formula, symmetry, method, average distance from the Ge site to its first coordination shell [Å]
MgGe2Sn2O5, Cm, PBEsol, 2.163
La3Ru2Ge3, C2/m, r²SCAN, 3.143
Co2Ni3PtGe6, Pm, r²SCAN, 2.598
Ba4Sr3MgGe4, Pm, HSE06, 3.373
Ge6SSeTe4, Cm, PBEsol, 2.790
Sr4Mg4SnGe3, Pm, r²SCAN, 3.089